## a free-standing (100) film of 6 cation layers cut from polar orthorhombic (Pca21) HfO2, polar axis c, 1×2 cell, bare, doped with 2 Sm for Hf and 1 O vacancy per 51 Å² cell, dopants in the middle layers
PBEsol on r2SCAN+rVV10 geometries results
remark: not checked against measurements; the doped film is only metastable; includes a rearrangement of a face
energy of solution of Sm from cubic bixbyite Sm2O3, releasing monoclinic HfO2: 0.746 eV per Sm
absolute change on doping in the vacuum-level difference between the two faces: 0.64 eV